Simulation summary

When the CCHCHCHCH ring adsorbed on W(110) is calculated with rev-vdW-DF2, the d_min(C–W), adsorbate C to surface W is 2.17 Å, the longest C–C bond in the adsorbed species is 1.45 Å and the d_max(C-H) within the adsorbate is 1.12 Å.